According to mBEEF, AlFe$_2$La (R-3m) has a DOS within ~0.2 eV of E$_F$ of 0.681 states/eV per atom, a Fermi velocity averaged over the Fermi surface of 3.335 10⁵ m/s, a DOS spin polarization near E$_F$ of -36.30 % and a maximum atom-resolved spin moment of 2.251 μ_B.
At the SCAN+rVV10 level, EuGe2-type BaSi$_2$ (biaxially strained by -2.25% in the (11-20) plane) shows a DOS within ~0.2 eV of E$_F$ of 0.308 states/eV per atom and a Fermi velocity averaged over the Fermi surface of 5.764 10⁵ m/s.
At the PBEsol level, SnZnNiCo (F-43m) shows a DOS within ~0.2 eV of E$_F$ of 0.729 states/eV per atom, a Fermi velocity averaged over the Fermi surface of 3.911 10⁵ m/s, a DOS spin polarization near E$_F$ of -26.30 %, a Voigt–Reuss–Hill shear modulus of 28.79 GPa, a Hill-averaged Young's modulus of 81.53 GPa and a maximum atom-resolved spin moment of 0.484 μ_B.
At the r2SCAN level, FeWV$_4$ (Cmmm) shows a DOS within ~0.2 eV of E$_F$ of 0.511 states/eV per atom.
According to PBEsol, TaV$_2$TiSi$_4$ (Pmm2) has a DOS within ~0.2 eV of E$_F$ of 0.509 states/eV per atom.
At the r2SCAN level, Rh$_5$Ag$_2$ (I4/mmm) (ε_[001] = +2%, uniaxial) shows a DOS within ~0.2 eV of E$_F$ of 1.118 states/eV per atom, a strain energy of 3.183 meV/atom and a σ$_{uniaxial}$ (tensile > 0) of 3.446 GPa.
According to LDA+U, SnCd$_2$MgO$_4$ (R3m) (lattice parameters set to MgCd$_2$ZnO$_4$ values) has a DOS within ~0.2 eV of E$_F$ of 0.162 states/eV per atom.
At the WC level, ordered Nb$_{0.75}$Ta$_{0.25}$Mo (P4/mmm) shows a DOS within ~0.2 eV of E$_F$ of 0.578 states/eV per atom.
At the r2SCAN+rVV10 level, CsCl-type InRh (biaxially strained by -1% in the (001) plane) shows a DOS within ~0.2 eV of E$_F$ of 0.424 states/eV per atom, a Fermi velocity averaged over the Fermi surface of 5.217 10⁵ m/s, a strain energy of -1.583 meV/atom and a half-trace of the in-plane stress tensor (compression negative) of 0.872 GPa.
According to optB86b-vdW, ZrSn$_2$S$_3$Te$_3$ (P3m1) has a DOS within ~0.2 eV of E$_F$ of 0.354 states/eV per atom.
At the HSE12 level, AgPdSc (Cmcm) (lattice parameters set to ScPdZn values) shows a DOS within ~0.2 eV of E$_F$ of 0.417 states/eV per atom.
At the PBEsol level, MoWTa (Amm2) shows a DOS within ~0.2 eV of E$_F$ of 0.461 states/eV per atom, a Drude ħω_p (rms average over x, y and z) of 7.351 eV and a product of resistivity and electron mean free path, averaged over directions of 8.186 10⁻¹⁶ Ω m².
At the PBEsol+SOC level, AlCaSr$_2$ (P4/mmm) shows a DOS within ~0.2 eV of E$_F$ of 0.892 states/eV per atom and a Fermi velocity averaged over the Fermi surface of 3.220 10⁵ m/s.
According to HSEsol+SOC, Rh2CuAl (Fm-3m) has a DOS within ~0.2 eV of E$_F$ of 0.477 states/eV per atom and a Fermi velocity averaged over the Fermi surface of 6.958 10⁵ m/s.
At the PBEsol level, RuO2 (P42/mnm) (+5.4% shear strain between [110] and [001]) (remark: doubtful: the average over energy may be far from the value at the Fermi level itself, and can even change the other way) shows a DOS within ~0.2 eV of E$_F$ of 0.587 states/eV per atom.
At the TASK level, CrP (I4$_1$md) shows a DOS within ~0.2 eV of E$_F$ of 0.841 states/eV per atom and a Fermi velocity averaged over the Fermi surface of 2.637 10⁵ m/s.
According to WC, Rh$_2$Mg (Fd-3m) has a DOS within ~0.2 eV of E$_F$ of 1.070 states/eV per atom.
At the r2SCAN+D3(BJ) level, Pt$_3$Se$_4$Te$_2$ (P3m1) (ε_[11-20] = +1.6%, uniaxial) shows a DOS within ~0.2 eV of E$_F$ of 0.294 states/eV per atom, a strain energy of 2.151 meV/atom and a σ$_{uniaxial}$ (tensile > 0) of 1.958 GPa.
According to HSE06+D3(BJ), LaBr$_2$ (R3m) (biaxially strained by +2.4% in the (0001) plane) (remark: doubtful: the average over energy may be far from the value at the Fermi level itself, and can even change the other way) has a DOS within ~0.2 eV of E$_F$ of 1.272 states/eV per atom.
According to r2SCAN+D3(BJ), Sb2Te (P4/nmm) has a DOS within ~0.2 eV of E$_F$ of 0.403 states/eV per atom.
At the HSE06 level, Mg2Cu (P63/mmc) shows a DOS within ~0.2 eV of E$_F$ of 0.239 states/eV per atom.
According to rMS-RPBEl, rhombohedral BiBaO$_3$ (R-3) (ε_[0001] = +0.8%, uniaxial) has a DOS within ~0.2 eV of E$_F$ of 0.086 states/eV per atom, a strain energy of 0.325 meV/atom and a σ$_{uniaxial}$ (tensile > 0) of 0.933 GPa.
At the PBEsol+SOC level, D022 Al$_3$Ta (I4/mmm) (biaxially strained by -1.5% in the (100) plane) shows a DOS within ~0.2 eV of E$_F$ of 0.156 states/eV per atom, a Fermi velocity averaged over the Fermi surface of 3.110 10⁵ m/s, a strain energy of 6.465 meV/atom and a half-trace of the in-plane stress tensor (compression negative) of -4.569 GPa.
At the LAK level, Sn$_2$Si$_3$C$_4$Ge (P3m1) (ε_[11-20] = +0.5%, uniaxial) shows a DOS within ~0.2 eV of E$_F$ of 0.082 states/eV per atom.